Computed values

CoPt3Ni3, slab cut parallel to the (010) plane, ca. 7 Å thick, in the ordered crystal's own setting by r2SCAN => magnetization M 0.8 μB per atom
monoclinic Na2ZnO2 (space group P2_1/c, monoclinic), neutral native oxygen interstitial (O(i)), simulation box of 40 atoms by HSE06 => calculated largest gap near EF 3.154 eV, calculated gap between the highest occupied and lowest unoccupied levels 3.154 eV
tetragonal Y5CuTe4 (space group I4/m, tetragonal), (110) facet, thickness t = 6.7 Å by PBEsol (remark: doubtful: the average over energy may be far from the value at the Fermi level itself, and can even change the other way) => DOS within ~0.2 eV of EF 0.783 states/eV per atom
BiSF, 2D sheet by HSEsol (remark: doubtful) => valence band maximum below the vacuum level 7.6 eV
tetragonal Ti5AlSb2 (space group I4/mcm, tetragonal), (101) facet, thickness t = 11.5 Å by HISS (remark: doubtful: it includes the strain energy of another functional's geometry) => surface energy 1.7 J/m²
monoclinic Cs2Zn2STe2 (space group C2/m, monoclinic), (110) facet, thickness t = 8.2 Å by HSE06 => average nearest-neighbour interatomic distance 2.680 Å, slab thickness between the outermost nuclei 7.745 Å, minimum interatomic distance 2.239 Å
monoclinic Pb4SnS4Se (space group Cm, monoclinic), (010) facet, thickness t = 6.3 Å by r2SCAN => conduction band minimum below the vacuum level 3.7 eV
La2Pd4Zn3Hg (space group C222) by r2SCAN+SOC (remark: doubtful: it includes the strain energy of another functional's geometry) => formation energy from the elements -0.6 eV/atom
CdHg6Te7 (space group Cm), As substituting for Te (site 6 of 7), 1 in 21 by r2SCAN => substitution energy 1.0 eV
orthorhombic MnFe2PtNi4 (space group Amm2, orthorhombic) by r2SCAN => bulk modulus B 190 GPa
La6CuSe5 (space group C2/m), (010) surface, 12.7 Å film by PBEsol => surface energy 1.0 J/m²
Cr3Ge (space group Pm-3n), Ni substituting for Ge, 1 in 8 by LDA => DOS within ~0.4 eV of EF 0.767 states/eV per atom
Sc4TiN4 (space group I4/m) by BEEF-vdW => DOS within ~0.4 eV of EF 0.439 states/eV per atom
orthorhombic BaMo2F8 (space group Immm, orthorhombic), neutral vacancy on the fluorine sublattice (VF) (site 1 of 3), simulation box of 33 atoms by mBEEF (remark: not the ground state) => net magnetic moment of the simulation cell (spin only) 19 μB, maximum site-projected spin moment 2.842 μB
orthorhombic Au5Ag3In6Sn2 (space group Pmm2, orthorhombic), neutral vacancy on the tin sublattice (VSn) (next to 1 Ag and 6 Au), simulation box of 32 atoms by r2SCAN => average outward displacement of the defect's nearest neighbors 0.051 Å, maximum displacement of a host atom from its unrelaxed position 0.289 Å
trigonal NiAgCu2Al6 (space group P3m1, trigonal), substitutional iron on the nickel site (FeNi), 1 in every 4 substituted by r2SCAN => substitution energy 0.6 eV
rhombohedral GaGeSb (space group R-3m, rhombohedral), neutral antisite gallium on the antimony sublattice (GaSb), simulation box of 24 atoms by r2SCAN => average outward displacement of the defect's nearest neighbors -0.138 Å, maximum displacement of a host atom from its unrelaxed position 0.141 Å
tetragonal magnesium sulphide (MgS) (space group P4_2/mnm, tetragonal), (100) facet, thickness t = 10.2 Å by revTPSS (remark: doubtful: it includes the strain energy of another functional's geometry) => surface energy 0.4 J/m²
orthorhombic NbPd2 (space group Immm, orthorhombic), substitutional cadmium on the palladium site (CdPd), 1 in every 18 substituted by r2SCAN => DOS within ~0.4 eV of EF 0.574 states/eV per atom
Ru2Al3 (space group I4/mmm), Na substituting for Ru, 1 in 10 by MACE-MPA-0 (machine-learned potential) => substitution energy 3.1 eV
InS (space group Pnnm), Te substituting for In, 1 in 16 by r2SCAN-L => calculated largest gap near EF 1.096 eV, calculated gap between the highest occupied and lowest unoccupied levels 0.000 eV; vs measured: undoped InS (β, orthorhombic, Pnnm): band gap 2.07 eV (indirect)
tetragonal Fe2Ge (space group I4/mmm, tetragonal), (001) facet, thickness t = 11.6 Å by r2SCAN+rVV10 => E_vac − EF 3.9 eV
monoclinic Ta2PdSe6 (space group C2/m, monoclinic), neutral vacancy on the tantalum sublattice (VTa), simulation box of 27 atoms by TM => DOS within ~0.4 eV of EF 0.262 states/eV per atom
A15 Nb3Te by HSE06 => DOS within ~0.4 eV of EF 0.411 states/eV per atom
triclinic KNa3H4S4 (space group P1, triclinic) by TASK => absorption edge at α = 10 μm⁻¹ 7.722 eV, reflectance at 589 nm 4.030 %, RI at 589 nm 1.502, imaginary part of the refractive index at 589 nm 0.000, RI at 193 nm 1.735, imaginary part of the refractive index at 193 nm 0.022
rhombohedral MgZn3V2O8 (space group R-3m, rhombohedral) by PBEsol+DMFT => largest long-lived d-shell local moment in the paramagnetic state 0.970 μB, largest instantaneous d-shell moment m_inst 1.540 μB
trigonal Ni3Au2CuSn6 (space group P-31m, trigonal) by SevenNet-l3i5 (machine-learned potential) => lowest ω_opt(Γ) (< 0 if imaginary) 51.59 cm⁻¹
rhombohedral BaSrMn2F12 (space group R-3m, rhombohedral) by r2SCAN => Hill-averaged shear modulus GH 28.00 GPa, Hill-averaged Young's modulus 73.09 GPa, elastic tensor component C11 97.59 GPa, elastic tensor component C12 47.21 GPa, elastic tensor component C13 34.46 GPa, elastic tensor component C33 138.0 GPa
trigonal In3Ga3As2Sb4 (space group P3m1, trigonal), neutral vacancy on the gallium sublattice (VGa) (site 3 of 3), 36-atom supercell, elemental reference states by PBEsol (remark: doubtful) => energy of formation 2.0 eV
orthorhombic Pd2CuSn (space group Pmmm, orthorhombic), neutral vacancy on the copper sublattice (VCu) (next to 8 Pd and 4 Sn), 32-atom supercell, elemental reference states by PBEsol => energy of formation 0.4 eV
monoclinic HfZr3Ni4Ge4 (space group Pm, monoclinic) by r2SCAN => density 8.770 g/cm³, average nearest-neighbour interatomic distance 2.515 Å, cell length a 6.539 Å, lattice parameter b 3.871 Å, c-axis length 7.311 Å, conventional unit cell angle β 90.10 °
Fr2WF6 (space group Fm-3m), Nb substituting for W, 1 in 4 by r2SCAN => DOS within ~0.4 eV of EF 0.929 states/eV per atom